DFT results

We ran PET-OMat-S (machine-learned potential) on Zr4Al (I4/mmm) and found that its energy of formation is -0.1 eV per atom.
We ran rev-vdW-DF2 on monoclinic TlInCl6 (No. 5) (-2.4% biaxial strain in the (001) plane) and found that its energy relative to the unstrained cell is 5.785 meV/atom and its mean in-plane stress, positive in tension is -1.240 GPa.
When cubic K2TaCl6 (No. 225) (+1% biaxial strain in the (110) plane) is calculated with GGA-PBEsol, the density of states within about 0.2 eV of the Fermi level is 0.908 states/eV per atom, the energy relative to the unstrained cell is 0.033 meV/atom and the mean in-plane stress, positive in tension is 0.319 GPa.
When Cd2HfTiO6 (R3) is calculated with HSE, the volume is 12 Å³ per atom.